DFT results

At the DFT-r2SCAN level, an As interstitial defect (Asᵢ) in ZrNbC₂ (space group R-3m) shows a change in total cell magnetisation on addition of one arsenic atom of 0.00 μB.
According to DFT-r2SCAN, interstitial As in Hf3C2O (space group C2/m) has a change in total cell magnetisation on addition of one arsenic atom of 0.00 μB.